{"compound": "InGa3S4", "space_group": "Cm", "method": "r²SCAN+D3(BJ)", "hole eff. mass (directional harmonic avg.) [m_0]": 0.431, "shear modulus (VRH average) [GPa]": 20.75, "E_VRH [GPa]": 52.61, "excess enthalpy over a mechanical mixture of R-3m GaS and R-3m InS [meV atom⁻¹]": 21.88, "ν_H": 0.268}
{"compound": "K2Sc2TeSeS2", "space_group": "Cm", "method": "r²SCAN", "hole eff. mass (directional harmonic avg.) [m_0]": 0.398, "shear modulus (VRH average) [GPa]": 26.98, "E_VRH [GPa]": 66.82, "excess enthalpy over a mechanical mixture of C2/m KScTeS and C2/m KScSeS [meV atom⁻¹]": 4.991, "ν_H": 0.238, "v_L (polycrystal) [km/s]": 4.739}